## tetragonal As₄Ca₂Pd₃Sc (space group P4̄m2), neutral Pd vacancy defect (Vac_Pd) (8-fold site), 40-atom cell, from the pure elements
r2SCAN+SOC results
remark: doubtful: it includes the strain energy of another functional's geometry
energy of formation: 1.36 eV

## orthorhombic Au₂BaP₄ (space group Fddd), (100)-oriented surface, 4.9 Å film
PET-OMAD-S (machine-learned potential) results
surface energy: 0.78 J m-2

## tetragonal ClNiO₃Sr₂ (space group P4/nmm), (100)-oriented surface, 3.8 Å film
DFT-LDA results
work function φ: 5.06 eV

## triclinic In₅Sb₃SnTe (space group P1), neutral Sb on the In site (Sb_In) (site 4 of 5), 30-atom cell
HSE06 hybrid DFT results
calculated largest E_g near the Fermi energy: 0.508 eV
calculated E_LUMO − E_HOMO: 0.508 eV